Calculated properties

PET-OMAD-S (machine-learned potential) predicts that an As(Ge) center (next to 2 Ge, 3 Si, 3 Ti and 2 Zr) in Ge3Si5Ti3Zr (P2, monoclinic) (1 in every 9 substituted) has a substitutional energy of -0.44 eV. LDA predicts that Ca10PbSb5 (Amm2, orthorhombic) (dopants far apart) has a D(E) averaged from about 0.4 eV below to about 0.4 eV above E_F of 0.325 states/eV per atom. BLYP gives the (110) β-platinum dioxide surface (Pnnm, orthorhombic) (6.4-Å-thick slab) a work function of 6.35 eV. r²SCAN predicts that K2PdSe2 (Cmc21, orthorhombic) has an average volume per atom of 27.9 Å^3/atom. HSE gives a (110) film of Fr2Se (about 15 Å thick) a calculated E_g of 1.90 eV. r²SCAN predicts that an Al(Ni) center (site 2 of 2) in CoNi3Sc4 (P4/mmm, tetragonal) (1 in every 12 substituted) (remark: doubtful) has a total magnetic moment per cell of 4.819 μ_B. r²SCAN predicts that a Ru(Ta) center (site 2 of 2) in Ta3N5 (tantalum(V) nitride) (Cmcm, orthorhombic) (1 in every 18 substituted) has a total magnetic moment per cell of 3 μ_B. r²SCAN predicts that an As(Si) center in SSc2Si (Cmcm, orthorhombic) (1 in every 8 substituted) has a cell parameter a of 3.793 angstrom, a unit-cell parameter b of 20.40 angstrom, a lattice parameter c of 3.716 angstrom, a mean dopant–neighbour distance over the 9 closest atoms of 2.760 angstrom and a ΔV_atom/V_atom of 0.386 %.